Simulation summary

ωB97X-D3(BJ) gives gaseous MoO2Cl(NEt2)⁻ (doublet, anion of: chloro(diethylamido)dioxomolybdenum) a bond angle ∠(N–Mo–O) of 108 ° and an O–Mo–O interatomic angle of 116 °.